First-principles data

When CaZn(SO₄)₂ (No. 147) is calculated with DFT-r2SCAN, the electron DOS mass m_de is 0.54 mₑ, the N_c at 300 K is 9.9e+18 cm^-3, the spacing of the two lowest CBs is 1.15 eV, the effective mass of holes is 3.2 mₑ, the effective hole mass for density of states calculations is 7.6 mₑ and the effective density of states in the valence band at 300 K is 5.3e+20 cm^-3.
When SnSbSe (No. 166) is calculated with r2SCAN+rVV10, the electron DOS mass m_de is 1.4 mₑ, the N_c at 300 K is 4.2e+19 cm^-3, the spacing of the two lowest CBs is 0.41 eV, the effective mass of holes is 0.49 mₑ, the effective hole mass for density of states calculations is 1.1 mₑ and the effective density of states in the valence band at 300 K is 2.8e+19 cm^-3.